Simulation summary

According to RPBE, rhombohedral lanthanum aluminate (R-3c) has a calculated energy band gap of 3.91 eV. Measurements on it find a band gap of 5.6 eV (perovskite). According to GGA-PBEsol, Sr2InTaO6 (P4/mmm) (remark: doubtful) has a hole effective mass mh* harmonically averaged over directions of 0.616 m₀.